Within HSE06 on r2SCAN geometries, the recoil ejection of Si(OH) from the surface of 4H-SiC(0001), with one OH on each top Si atom (kick along the outward normal to the group Si(OH) as a whole, which has 3 Si-C bonds to the surface and whose Si lies 2.06 Å below the highest atom, 0.98 nm² cell at 0 K) (remark: not checked against measurements) is found to have an unrelaxed removal energy of neutral Si(OH) (all atoms fixed) of 10.31 eV.
Ag on Ce's site in ceria (CeO2) in Fm-3m was studied in r2SCAN (remark: this charge state isn't settled), where its shortest Ag–O bond length, q = +5 equals 1.93 Å and its Ag dopant offset from the lattice site at q = +5 equals 0.96 Å.
S-segregated Ru(0001)/TaN(0001) coincidence interface, with TaN in the WC prototype and N-terminated (A = 1.01 nm² per solute, coincidence lattice of 16:13 surface meshes, azimuthal rotation 13.9°, TaN strained by 2.2% and 2.2%) was studied in PBEsol (remark: the same calculation in r2SCAN missed its lab check; an idealized interface, with no sites tried inside the TaN; the fracture surfaces are metastable), where its Rice-Wang change in work of separation per solute atom, solute on the TaN fracture surface (negative if embrittling) equals -1.06 eV.
A vanadium-for-gallium substitution in beta-gallium sesquioxide in C2/m (charge 0, spin 1, on the Ga site with 6 O at a mean 2.00 Å, about Cs symmetry, nucleus: Ga with 6 O at 1.94 to 2.08 Å, 3.11 Å from the atom with the most spin, mean of 2 alike) was studied in HSE06, where its ⁶⁹Ga quadrupolar coupling constant C_Q equals 11.0 MHz, its quadrupole asymmetry parameter equals 0.20, its Voronoi atomic spin population ρ equals 0.002 electrons, its atomic s spin population ρ_s (PAW sphere) equals 0.002 electrons and its spin-up minus spin-down p occupation in the atom's PAW sphere equals 0.001 electrons.
Within r2SCAN+rVV10, C2H4 on mono-Cl-terminated Ge(100)-(2×1), both dimer atoms carrying one Cl each (molecularly adsorbed at 0.78 per nm²) (remark: at best metastable, as a reacted form is lower in r2SCAN+rVV10) is found to have a net charge of the adsorbed species by Bader partitioning of 0.00 e and a change in vacuum level on adsorption of -0.04 eV.
Within r2SCAN molecular dynamics, the recoil ejection of AlCl from the surface of initially clean Al(111) surface with Cl at a coverage of 3.6 × 10¹⁴ cm⁻² (kick along the outward normal to the group fragment of 1 Al and 1 Cl as a whole with ligands that it shared with its neighbours, which has 8 Al-Al and 1 Cl-Al bonds to the surface and whose Al lies 3.55 Å below the highest atom, 0.83 nm² cell at 0 K, one trajectory after a recoil of 4.001 eV) is found to have a force pulling the fragment of 1 Al and 1 Cl back (at 159.52 fs) of 0.29 eV/Å, a force pulling the fragment of 1 Al and 1 Cl back (at 198.48 fs) of 0.22 eV/Å, a force pulling the fragment of 1 Al and 1 Cl back (at 245.23 fs) of -0.06 eV/Å and a force pulling the fragment of 1 Al and 1 Cl back (at 288.08 fs) of -0.07 eV/Å.
Ru on Zn's site in MgZnO2 in Pmc21 (an ordered alloy, in the growth that favours it most, with chemical potentials relative to the elements of 0 eV for Ru and -1.49 eV for Zn) was studied in r2SCAN with HSE06 band edges (remark: the host itself is unstable; the chemical potentials are unsure; not checked against measurements), where its formation energy (charge +2, Fermi level at VBM) equals -1.85 eV, its formation energy (charge +1, Fermi level at VBM) equals 0.14 eV, its formation energy (charge 0, Fermi level at VBM) equals 2.81 eV, its formation energy (charge -1, Fermi level at VBM) equals 7.13 eV and its E_form (E_F at midgap) equals 2.01 eV.
Within DD-PBE0 on HSE06 geometries, an osmium-for-magnesium substitution (Os_Mg) in periclase (magnesium monoxide) (charge +2, spin 1, about D4h symmetry, nucleus: O with 1 Os at 1.98 Å and 5 Mg at 2.17 to 2.30 Å, 1.98 Å from the atom with the most spin, mean of 2 alike) is found to have an a_iso(¹⁷O) of -5.65 MHz, an axial component of the ¹⁷O hyperfine tensor, (A∥ − A_iso)/2 of 6.25 MHz, an electric quadrupole interaction constant eQV_zz/h of O-17 of -3.49 MHz and a Voronoi atomic spin population ρ of 0.140 electrons.
gaseous BBr2OCH2CH3 was studied in ωB97X-D3(BJ), where its dipole moment μ equals 2.85 D.
Within r2SCAN+rVV10, Fe_4 cluster on monolayer MoTe2 (no reaction with the surface) (remark: this method missed its lab check; rests on an intact structure that is metastable against reacting with the surface; the flat form isn't level) is found to have an E(heaped or upright) − E(flat-lying) of -0.13 eV.
A Zn atom (bonded to 4 O; 3.59 Å from the defect) at an O vacancy (charge +2; the missing O was bonded to 2 Ga and 1 Zn; nearest metals Ga at 1.8 Å, Zn at 2.5 Å, Ga at 2.6 Å, Ga at 2.7 Å and Ga at 3.4 Å) in amorphous Ga-Zn oxide (Ga:Zn = 1:1) was studied in r2SCAN (remark: not checked against measurements; a learned potential made the glass; includes a lasting rearrangement of the glass; without the cell's charged background, about 0.2 eV higher per unit of positive charge; with the core hole its sign may differ), where its Zn 1s XPS binding energy shift (initial-state approximation) referenced to the mean of all Zn sites in the defect-free film equals 0.42 eV and its ΔE_B(Zn 1s, initial state) with respect to the same site in the defect-free cell equals 0.04 eV.
Within HSE06-D3(BJ)//r2SCAN+rVV10, the reaction Mn(OCH3)2* → Mn vacancy + Mn(OCH3)2(g) at a top Mn atom (originally bonded to 5 Cl) on MnCl2(10-14) surface (1.58 nm² supercell) (remark: not checked against measurements) is found to have an E_des of the etch product of 3.75 eV.
A Zn atom (neighbours O at 1.94, 1.97 and 1.97 Å; H at 1.69 Å; nearest metal Zn at 2.90 Å; 1.69 Å from the defect) at two interstitial H from a split H2 (charge 0; as one H on metal and a hydroxyl; the metals nearest to either H are Zn at 1.7 Å, Zn at 1.7 Å, Zn at 2.3 Å, Zn at 2.4 Å and Zn at 2.6 Å) in amorphous In-Zn mixed oxide with a molar In-to-Zn ratio of 1:5 was studied in r2SCAN (remark: such values missed their lab check; a learned potential made the glass), where its nuclear quadrupole coupling constant C_Q of ⁶⁷Zn equals -11.5 MHz and its η (EFG) equals 0.63.
The band of the C-C stretch of CH bonded to two C and Ru (the lower in wavenumber of 2 such; one mode per cell) at the reacting site before the step O-Ru(C5H5)* + H2O + H2O → O-Ru(OH)* + CpH + H2O (earlier: RuCp2 binds at O-H and loses Cp as CpH) on α-cristobalite SiO2(101) with 4.9 single silanols per nm² (1.6 nm² cell) was studied in PBEsol, where its bond length averaged over the stretching bonds equals 1.440 Å.
A selenium divacancy (V_Se–V_Se) in zinc-blende ZnSe (lowest-energy structure taken separately for each charge) was studied in DD-r2SCAN (remark: the pair may not be bound; not checked against measurements), where its E(2+/4+) - E_VBM equals 0.65 eV, its pressure coefficient of the (+4/+2) transition level relative to the valence band maximum equals -151 meV/GPa and its linear pressure coefficient of E_CBM − ε(+4/+2) equals 221 meV/GPa.
The O atom (of those within 4 Å) whose 1s level changes most at an O vacancy holding one H (charge -1; with two electrons trapped on metals) in amorphous In-Ga mixed oxide with a molar In-to-Ga ratio of 1:1 was studied in r2SCAN (remark: such values missed their lab check; a learned potential made the glass; some sites may ionize in a larger cell; some sites aren't minima in HSE06; some sites include a lasting rearrangement of the glass; most sites are probably less stable than at charge +1), where its unsigned ¹⁷O QCC (C_Q), avg. of the 6 O(3 In, 1 Ga) sites equals 2.58 MHz and its unsigned ¹⁷O QCC (C_Q), avg. of the 8 O(1 In, 2 Ga) sites equals 4.89 MHz.